Calculated properties

We ran r²SCAN on an O atom (bonded to 1 In and 3 Zn at 1.92 to 2.22 Å) in amorphous In-Zn oxide (In:Zn = 1:2) (defect-free, quenched sample 6) (remark: such values missed their lab check; a learned potential made the glass) and found that its C_Q(¹⁷O) is -2.05 MHz and its ηQ is 0.19.

We ran DD-r²SCAN + one-dimensional multiphonon theory with HSE06 coupling on Si on Hf's site next to a vacancy of O in HfZrO4 in Pc (on the O site with 2 Hf + 1 Zr neighbours at a mean 2.11 Å, net spin 0 μB at charge 0 and 1 μB at charge -1, in a metastable form at charge 0) (remark: one vibration describes it poorly; from an extrapolated curve; near or past the s-wave limit, so it only shows fast capture; such values missed their lab check badly, and real capture can be far faster) and found that its direct multiphonon-emission cross section for conduction-band electron capture at 300 K, q = 0 is 5.6e-14 cm².

We ran PBE0-D3(BJ)//ωB97X-D3(BJ) on the gas-phase dissociation Zr(NMe2)3(SMe) → Zr(NMe2)2(SMe) + NMe2 (remark: not checked against measurements) and found that its bond strength (BDE, 0 K) is 3.72 eV.

When gaseous MoCl(NCMe)2⁻ (singlet, anion of: bis(acetonitrile)chloromolybdenum) is calculated with ωB97M-V//ωB97X-D3(BJ), the relative electronic energy of the triplet (singlet = 0) is 0.29 eV.

We ran r²SCAN ΔSCF on a Ga atom (with a share of the trapped electrons; neighbours O at 1.83, 1.86 and 1.91 Å; nearest metal Zn at 2.49 Å; 1.57 Å from the defect) at an O vacancy (charge 0; the missing O was bonded to 2 Ga and 1 Zn; nearest metals Ga at 1.5 Å, Ga at 1.6 Å, Zn at 1.6 Å, Zn at 3.7 Å and Ga at 3.8 Å) in amorphous Ga-Zn oxide (Ga:Zn = 2:1) (remark: not checked against measurements; a learned potential made the glass) and found that its Ga 2p binding energy relative to the average for gallium in the defect-free film is -0.25 eV.

When In on Ga's site next to Li on Ga's site in wurtzite GaN in P63mc (charge -2, Cs symmetry, local vibrational mode: the 7th highest of 9, in a phonon gap) is calculated with r²SCAN, the kinetic energy distribution (KED) fraction for the Li atom in the defect is 0.34, the fraction of the mode's kinetic energy on an N atom 2.03 Å from the defect's Li (larger fraction of 2 such atoms) is 0.23, the KE(N)/KE(mode) for N at 2.03 Å from defect Li (lower ratio of 2 such atoms) is 0.07, the mode KE fraction on one nearby Ga is 0.06, the fractional contribution to the kinetic energy of the mode from one nitrogen atom located 1.99 Å from the defect lithium is 0.03 and the angle of the mode eigenvector to the crystallographic c axis at the defect's lithium atom is 83 degrees.

When antipolar Pbca-ZrO2 with 6.25% of the host cations replaced by magnesium and 3.12% of the oxygen sites left vacant to compensate (clamped to the polar phase's (111) plane at 0% biaxial strain, in its own lowest orientation, one quasi-random Zr30Mg2O62 cell) is calculated with r²SCAN+rVV10, the cell volume normalised by the number of cation sites is 33.84 Å³ and the mean of the two in-plane normal stresses (positive in tension) is 2.7 GPa.

When an ordered monolayer of the thiol C12H26S (R-SH → RS* + H*, R = dodecyl, H* on a surface anion) on bare (110)-oriented RuO2 surface is calculated with optB88-vdW on rev-vdW-DF2 geometries (remark: not checked against measurements; r2SCAN+rVV10's magnetism here may be an artefact; a small difference, which magnifies errors; at one density or more, without spin, though the layer may be magnetic), the grafting energy per additional molecule between grafting densities of 2.55 and 3.40 nm⁻² (negative = favourable) is -2.6 eV.

We ran r²SCAN-D4/SMD//B3LYP-D4 on the aqueous oxidation of the Ge-Si bond of GeH(GeH3)(SiH3)-SiH3 (a cluster model of SiGe) by H2O2 (3 further explicit waters, etchant at 1 mol/L, an alternative to the lowest path found, multistep oxidation) (remark: this method missed its lab check; ωB97M-V's barriers for Ge and SiGe are far above those from measured etch rates) and found that its overall free-energy barrier ΔG‡ (25 °C, largest climb from the reactants or any earlier minimum) is 88.4 kJ mol⁻¹.

When the oxidative addition IrH(CO)3(g) + CH4(g) → IrH2(CH3)(CO)3(g) is calculated with ωB97X-D3(BJ), the ΔS_rxn at 298 K and 1 bar is -141.3 J/(mol K) and the ZPE contribution to the enthalpy of reaction is 6.6 kJ mol⁻¹.

When the entrance-channel complex of the gas-phase SnHCl3 + BH3 → SnH2Cl2 + BH2Cl exchange reaction (singlet) is calculated with ωB97M-V//ωB97X-D3(BJ) (remark: not checked against measurements), the H − H(separated reactants) at 298 K is -39.9 kJ mol⁻¹.

When Ga on Zr's site next to Ta on Zr's site in monoclinic ZrO2 in P21/c (charge 0, atom: Ta with 7 O at 1.94 to 2.28 Å, part of the defect) is calculated with r²SCAN ΔSCF (remark: such values missed their lab check, which had only other elements; the frozen core may make Ta's shifts 10 to 20% too large), the ΔEB(Ta 4f) relative to Ta_Zr (q = +1) is -0.37 eV, the Ta 4f BE shift due to initial-state effects, relative to the Ta-on-Zr defect at q = +1 is -0.38 eV and the final-state component of the Ta 4f CLS (vs. Ta_Zr with q = +1) is 0.01 eV.

When an O atom (bonded to 3 In at 2.02 to 2.08 Å) in amorphous In-Ga-Zn-O (In:Ga:Zn = 3:1:1) (defect-free, quenched sample 5) is calculated with HSE06 on r²SCAN geometries (remark: such values missed their lab check; a learned potential made the glass), the C_Q(¹⁷O) is 5.30 MHz.

When the first TS of Ge-O cleavage (GeO2 cluster model Ge(OGeH3)(OH)2-OGeH3, etchant HF with H3O⁺, aqueous) (3 further explicit waters, etchant at 1 mol/L, its parts already together, associative path; at this point: Ge-F forms and H transfer) is calculated with B3LYP-D4/C-PCM, the interatomic distance r(Ge-O) for the bond to the departing group is 1.757 Å, the imaginary-mode frequency νi (magnitude) is 129 cm⁻¹, the Ge···F distance for the bond being formed is 2.428 Å and the attack angle relative to the bond to the leaving group is 83 degrees.

We ran HSE on Ca on Al's site next to Ga on Al's site in wurtzite AlN in P63mc (charge +1, spin 1, about C1 symmetry, nucleus: N with 2 Al at 1.90 to 1.93 Å, 1 Ga at 1.95 Å and 1 Ca at 2.22 Å, with the most spin) and found that its p-projected spin magnetization within the atom's PAW sphere is 0.499 electrons.

When the band of the skeletal bend at Mo bonded to three N and O (mixed with the Mo-N stretch of N bonded to C and Mo; skeletal bend at C bonded to three C and N; the higher in wavenumber of 2 such; one mode per cell) at the reacting site after the step O-H* + Mo(NtBu)2(NMe2)2 → O-Mo(NtBu)2(NMe2)* + HNMe2 on α-cristobalite SiO2(101) with 4.9 single silanols per nm² (1.6 nm² cell) is calculated with rev-vdW-DF2 (remark: such values missed their lab check in r2SCAN+rVV10; the product may have lower forms), the ω_harm is 624 cm⁻¹.

We ran PBEsol on r²SCAN geometries on the recoil ejection of H2O from the surface of a-InGaZnO4, initially bare, after adding HF at 7.7 nm⁻² (kick along the outward normal to the group H2O as a whole, which has 1 O-Zn bond to the surface and whose O lies 0.65 Å below the highest atom, 1.16 nm² cell at 0 K) (remark: not checked against measurements; a learned potential made the glass) and found that its single-point removal energy of neutral H2O with no geometry optimization is 1.63 eV.

We ran r²SCAN+rVV10 on the etch step PF3(g) → F (on 1 Ni) + PF2 (on 1 O), which forms POF2, where the POF2 is held as an anion (PF3 breaking its P-F bond) on NiO(100) at zero adsorbate coverage (1.38 nm² cell) (remark: not checked against measurements; no Hubbard U) and found that its Ea from an intermediate is 1.01 eV, its saddle-point energy relative to the separated reactants is 0.03 eV, its reverse activation barrier relative to an intermediate is 0.52 eV and its overall barrier (largest rise from any state to a later one) is 1.01 eV.

We ran r²SCAN on F at the (11-23)[1-100] symmetric tilt grain boundary in hcp Ru (substituting for Ru 1.0 Å from the boundary plane, one solute atom per 0.83 nm²) (remark: this method missed its lab check) and found that its impurity segregation energy with respect to the substitutional position in bulk Ru (negative = attractive) is -1.68 eV.

When the band of the bend of OH bonded to two Hf (the lower in wavenumber of 2 such; 3 modes per cell) at the reacting site before the step O-H* + O-MoO2Cl* → (O)2MoO2* + HCl (earlier: MoO2Cl2 binds at O-H and loses Cl as HCl) on hydroxylated monoclinic HfO2(001) (bridging OH density 7.6 nm⁻²) (1.1 nm² cell) is calculated with GGA-PBEsol (remark: not checked against measurements), the surface-normal component of the infrared intensity per cell is 6.8 km/mol.

We ran binary-encounter-Bethe (BEB) theory on G0W0 levels//ωB97X-D3(BJ) on gaseous MgH(NEtMe) (name: (ethylmethylamido)hydridomagnesium) (remark: not checked against measurements) and found that its total EI cross section (50 eV) is 14.7 Å², its total EI cross section (70 eV) is 15.1 Å², its total EI cross section (100 eV) is 14.4 Å², its total EI cross section (200 eV) is 11.1 Å², its total EI cross section (500 eV) is 6.38 Å² and its total EI cross section (1000 eV) is 3.83 Å².

We ran optB88-vdW//rev-vdW-DF2 on the reaction Al(CH3O)(CH3)2* → Al(CH3O)(CH3)* + CH3* on Al-terminated D0₂₃-ZrAl3(110) (remark: the same calculation in rev-vdW-DF2 missed its lab check; no saddle, as the path falls straight to the products; the top lies below the separated reactants or products) and found that its barrier along the proposed path, relative to the adsorbed reactant is -0.07 eV and its maximum energy along the proposed reaction path, relative to the gas-phase reactant is -2.00 eV.

We ran PBEsol on HSE06 geometries on a defect pair of H at an interstitial site and antisite Ga on the As sublattice in zincblende GaAs (charge 0, spin 1/2, about Cs symmetry, nucleus: Ga with 4 As at 2.45 to 2.47 Å, 6.22 Å from the atom with the most spin, mean of 2 alike) (remark: the isotropic part lacks core polarization) and found that its A_iso(⁶⁹Ga) is 29.3 MHz and its ⁶⁹Ga anisotropic hyperfine parameter b (A∥ = a + 2b) is 5.16 MHz.

When randomly placed Ta atoms on Ir sites in Ir in Fm-3m (12.0 per 100 lattice sites) is calculated with r²SCAN on PBEsol geometries, the approximate percentage of the projected density of states at EF on Ir atoms is 93 % and the approximate percentage of the projected density of states at EF on Ta atoms is 7 %.